Crystal, Case, Method, Remark, gas-phase electronic contribution to the activation free energy at 25 °C [kJ/mol], Continuum solvation component of the Gibbs free energy barrier at 25 °C [kJ/mol], ZPE part of the Gibbs barrier (25 °C) [kJ/mol], Thermal enthalpy part of the Gibbs energy barrier at 25 °C [kJ/mol], −TΔS contribution to ΔG‡ at 25 °C [kJ/mol]
cleavage of the Al–As bond by H3PO4 in water for the Al(OH)2(H2O)-AsH2 cluster model of AlAs, "3 further explicit waters, etchant at 1 mol/L, a path on which the metal first binds the new group", ωB97M-V/SMD//B3LYP-D4, "this method missed its lab check; the metal has fewer neighbors than in many solids, so may react far more easily than its film; the metal may hold too few waters; ωB97M-V's barriers on metals are below measured ones", 5.2, 56.3, -11.2, -3.8, 9.6
oxidation of Si(OH)3-Si(GeH3)3 (a cluster analogue of SiGe) at its Si-Si linkage by H2O2 in aqueous media, "3 further explicit waters, etchant at 1 mol/L, multistep oxidation", ωB97M-V/SMD//B3LYP-D4, this method missed its lab check, -16.4, 47.4, 5.7, -5.2, 66.8
the aqueous cleavage of the Si-N bond of Si(NHSiH3)F2-NHSiH3 (a cluster model of silicon nitride) by water (helped by NH3), "3 further explicit waters, etchant at 1 mol/L, associative path", ωB97M-V/SMD//B3LYP-D4, this method missed its lab check; ωB97M-V's Si-N barriers are far below those from measured etch rates, -57.8, 32.9, 7.3, 0.4, 54.5
aqueous Si-B bond cleavage of SiF3-BH3⁻ (boron-doped silicon cluster model) by HF2⁻, "3 further explicit waters, etchant at 1 mol/L, associative path", ωB97M-V/SMD//B3LYP-D4, this method missed its lab check; continuum solvation is poor at so high a charge, 306.9, -256.2, 2.9, 0.1, 53.0
"reaction Si(SiH3)(OH)2-SiH3 + OH⁻ (Si-Si cleavage, aqueous, Si cluster model)", "4 further explicit waters, etchant at 1 mol/L, associative path", ωB97M-V/SMD//B3LYP-D4, this method missed its lab check, 38.3, 4.3, 2.0, -5.5, 14.0
cleavage of the Ge–H bond in the SiGe cluster model Ge(GeH3)(SiH3)2-H by aqueous F⁻, "3 further explicit waters, etchant at 1 mol/L, direct path with no adduct", ωB97M-V/SMD//B3LYP-D4, this method missed its lab check; ωB97M-V's barriers for Ge and SiGe are far above those from measured etch rates, 103.6, 23.4, -0.4, 1.3, 53.5
Si-C bond scission of SiF3-C2H5 by water in aqueous solution (cluster model of an as-made or plasma-exposed low-k film), "3 further explicit waters, in pure water, associative path", ωB97M-V/SMD//B3LYP-D4, this method missed its lab check, 164.5, -59.9, -2.4, -1.9, 48.0
aqueous cleavage of the Si-H bond of Si(OSiH3)2(SiH3)-H (a cluster model of silicon's native oxide) by F⁻ with NH4⁺, "3 further explicit waters, etchant at 1 mol/L, its parts already together, associative path", ωB97M-V/SMD//B3LYP-D4, this method missed its lab check, 9.1, 4.0, -7.4, 0.2, 57.1
Ge-Ge bond of the germanium cluster model GeH(GeH3)(OH)-GeH3 undergoing oxidation by H2O2 plus NH3 in aqueous solution, "3 further explicit waters, etchant at 1 mol/L, its parts already together, one-step oxidation", ωB97M-V/SMD//B3LYP-D4, this method missed its lab check; ωB97M-V's barriers for Ge and SiGe are far above those from measured etch rates, 45.5, 2.6, 6.5, -1.2, 60.2
aqueous-phase Si–N bond cleavage of Si(SiH3)3–NHSiH3 (Si-rich nitride cluster) by HF, "3 further explicit waters, etchant at 1 mol/L, associative path", ωB97M-V/SMD//B3LYP-D4, this method missed its lab check; ωB97M-V's Si-N barriers are far below those from measured etch rates, 1.0, -8.5, 11.6, 0.1, 52.6
Si–Si bond cleavage in the SiGe cluster model SiH2(OH)-Si(SiH3)2GeH3 by HF2⁻ in aqueous solution, "3 further explicit waters, etchant at 1 mol/L, associative path", ωB97M-V/SMD//B3LYP-D4, "this method missed its lab check; rough, as its top isn't a saddle", -57.0, 44.7, 9.3, -1.2, 58.6
cleavage of the Si–C bond in Si(OH)3-CH2Si(OH)3 (model cluster for SiC or SiCO) by aqueous F⁻, "3 further explicit waters, etchant at 1 mol/L, associative path", ωB97M-V/SMD//B3LYP-D4, this method missed its lab check, -62.6, 104.1, 16.2, -8.1, 75.6
the aqueous cleavage of the Si-O bond of Si(OH)F2-OSi(OH)3 (a cluster model of SiO2) by HO2⁻ (keeping its O-O bond), "3 further explicit waters, etchant at 1 mol/L, associative path", ωB97M-V/SMD//B3LYP-D4, this method missed its lab check, 166.4, -83.4, -12.0, -5.9, 13.7
hydrolysis of the Hf–O bond in the HfO2 cluster model Hf(OH)3-OHf(OH)3 by H2O in aqueous solution, "4 further explicit waters, in pure water, hydrolysis", ωB97M-V/SMD//B3LYP-D4, "this method missed its lab check; the metal has fewer neighbors than in many solids, so may react far more easily than its film; the metal may hold too few waters; ωB97M-V's barriers on metals are below measured ones; forms with a further bridge, which can be much lower, were left out", 81.9, -30.5, 1.4, -3.1, 7.1
Sc–O bond cleavage in Sc(OH)F(H2O)-OSc(OH)2(H2O) (a cluster model of Sc2O3) by H2O2 in aqueous solution with the reagent's O–O bond left intact, "3 further explicit waters, etchant at 1 mol/L, a path on which the metal first binds the new group", ωB97M-V/SMD//B3LYP-D4, "this method missed its lab check; the metal has fewer neighbors than in many solids, so may react far more easily than its film; the metal may hold too few waters; ωB97M-V's barriers on metals are below measured ones; forms with a further bridge, which can be much lower, were left out", 26.2, 22.0, -5.1, -3.8, 7.2
the aqueous cleavage of the Ge-Ge bond of Ge(GeH3)(OH)2-GeH3 (a cluster model of germanium) by HF2⁻, "6 further explicit waters, etchant at 1 mol/L, associative path", ωB97M-V/SMD//B3LYP-D4, this method missed its lab check; ωB97M-V's barriers for Ge and SiGe are far above those from measured etch rates, 15.5, 46.9, 3.5, -1.3, 58.5
the aqueous cleavage of the Si-N bond of Si(NH2)2(OH)-NH2 (a cluster model of silicon nitride) by H2F3⁻, "3 further explicit waters, etchant at 1 mol/L, associative path", ωB97M-V/SMD//B3LYP-D4, this method missed its lab check; ωB97M-V's Si-N barriers are far below those from measured etch rates, 3.4, 53.6, -24.1, 3.6, -10.1
cleavage of the Si–O bond by H3PO4 in water for the Si(GeH3)3-OH cluster model of SiGe, "3 further explicit waters, etchant at 1 mol/L, direct path with no adduct", ωB97M-V/SMD//B3LYP-D4, this method missed its lab check, -52.3, 58.1, 1.1, -1.9, 62.8
the aqueous cleavage of the Si-Ge bond of SiH2(OH)-GeH3 (a cluster model of SiGe) by F⁻ with NH4⁺, "3 further explicit waters, etchant at 1 mol/L, its parts already together, associative path", ωB97M-V/SMD//B3LYP-D4, this method missed its lab check; ωB97M-V's barriers for Ge and SiGe are far above those from measured etch rates, -23.9, 2.7, 8.4, 0.6, 49.7
"aqueous cleavage of the Ge-Si bond of Ge(OH)-Si at a corner of a ten-atom cage cut from silicon and capped with H, as on a (111) face, with Si elsewhere (a cluster model of SiGe) by F⁻", "3 further explicit waters, etchant at 1 mol/L, direct path with no adduct", ωB97M-V/SMD//B3LYP-D4, this method missed its lab check; ωB97M-V's barriers for Ge and SiGe are far above those from measured etch rates, 6.9, 92.5, -8.5, -0.5, 57.9
"Si-N bond breaking by H2O (H3PO4-assisted, aqueous, Si3N4 cluster model Si(NH2)3-NHSiH3)", "3 further explicit waters, etchant at 1 mol/L, associative path", ωB97M-V/SMD//B3LYP-D4, "this method missed its lab check; probably overstates the barrier, as another protonated group would leave first; a lower path may exist; ωB97M-V's Si-N barriers are far below those from measured etch rates", 86.5, -44.1, -9.0, -1.8, 4.3